First-principles data

rev-vdW-DF2 + harmonic transition-state theory predicts that outdiffusion of atomic sulfur at the aluminum/scandium-terminated Al3Sc(111) surface (1.1 S atoms/nm², from the lowest-energy site at a depth of 2.15–4.3 Å to the lowest-energy site within 2.15 Å below the surface) (remark: not checked against measurements; metastable, as a structure with a displaced host atom lies over 1 eV lower; the saddle leads to a state with a displaced host atom) has a log₁₀(k/s⁻¹) at 200 °C of 10.2, a log₁₀(k/s⁻¹) at 300 °C of 10.6 and a log₁₀(k/s⁻¹) at 400 °C of 10.9.